N12 predicts that MgLaPtAu (R3m) has a computed E_gap of 0.00 eV.

rev-vdW-DF2 gives InGaSb (P63/mmc) an electronic density of states near the Fermi level (within about 0.4 eV) of 0.416 states/eV per atom and a maximum phonon frequency at Γ (simulation cell) of 120.5 cm⁻¹.

rVV10 gives BiN2F5 (Immm) (+1.2% shear, axes [010] and [100]) a total energy per atom referenced to zero strain of 0.057 meV atom⁻¹ and a τ_shear of 0.087 GPa.

r2SCAN gives MoN (P63/mmc) (under an applied pressure of 1.5 GPa) an electronic density of states near the Fermi level (within about 0.2 eV) of 0.359 states/eV per atom.

vdW-DF-cx gives WRuNi2 (P4/mmm) a computed E_gap of 0.00 eV.

MS1 gives SrRu2S4O2 (C2) (+2% equibiaxial strain in (001), other strain components zero) an electronic density of states near the Fermi level (within about 0.2 eV) of 0.470 states/eV per atom.

HSE06 predicts that MgSiN2 (R-3m) has a mean atomic volume of 13.2 Å3/atom.

HSE06 gives Sc4RuCo (I422) a compression modulus of 97 GPa.

HSE06 gives Mg3Y2Lu (P4/mmm) a computed E_gap of 0.00 eV.

r2SCAN gives MnCo5Ni2 (I4/mmm) (in the unit cell of MnCo5Pt2) a computed E_gap of 0.00 eV.

r2SCAN predicts that LiLa2FeO6 (R-3) (remark: not the ground state) has a ΔH_f of -2.78 eV/atom.

r2SCAN predicts that TiMg (P4/nmm) has an electronic density of states near the Fermi level (within about 0.2 eV) of 0.519 states/eV per atom, a direction-averaged Drude plasma frequency of 3.561 eV, an in-plane Drude plasma frequency of 3.968 eV, a ħω_p,c of 2.563 eV, a product of resistivity and electron mean free path, averaged over directions of 21.12 10⁻¹⁶ Ω m² and a ρλ perpendicular to the c-axis of 16.49 10⁻¹⁶ Ω m².

PBEsol predicts that KNa2Au3Sb2 (R-3m) has a G_VRH of 15.97 GPa, a Young's modulus (Voigt–Reuss–Hill average) of 40.73 GPa, an elastic constant C11 of 52.56 GPa, an elastic constant C12 of 24.15 GPa, an elastic constant C13 of 18.53 GPa and an elastic constant C33 of 45.96 GPa.

HSE06 predicts that FeGe2 (I4/mcm) (at 3 GPa) has a total magnetic moment per atom of 0.69 μB/atom.

PET-OMat-S (machine-learned potential) gives VRh7 (Fm-3m) a mean atomic volume of 13.9 Å3/atom.

HSE06 predicts that AgFeS2 (I-4) has a unit cell dimension a of 5.701 Å, a lattice constant c of 10.55 Å, a density of 4.415 g/cm³ and a mean nearest-neighbor separation of 2.342 Å. Measurements on AgFeS2 (chalcopyrite, I-42d) find a density of 4.53 g/cm³.

HSE06 predicts that UCdNAs (R-3m) has a total magnetic moment per atom of 0.26 μB/atom.

r2SCAN gives MgSnO3 (P21/m) a ΔH_f of -2.24 eV/atom.

SCAN+rVV10 predicts that Zn2AgGa (P4/mmm) has a mean atomic volume of 15.3 Å3/atom.

r2SCAN predicts that InMoO4F (C2/m) (remark: doubtful: two programs disagree under PBEsol) has a wavenumber of the lowest-lying optical phonon at the Brillouin zone centre (negative if imaginary) of 11.52 cm⁻¹.

HSE06 gives Ba2Sb (I4/mmm) an electronic density of states near the Fermi level (within about 0.2 eV) of 0.372 states/eV per atom.

PBEsol predicts that RbNa2CuO2 (I4mm) has an elastic constant C33 of 35.37 GPa, an elastic constant C44 of 0.77 GPa and a ν_VRH of 0.411.

PBEsol0+SOC predicts that MgHgSn2As3P (P1) (+1.5% (001) biaxial strain) has a mean atomic volume of 26.7 Å3/atom.

r2SCAN predicts that KYSSe (R3m) (remark: without LO-TO splitting) has a maximum zone-center phonon frequency (no LO-TO splitting) of 259 cm⁻¹.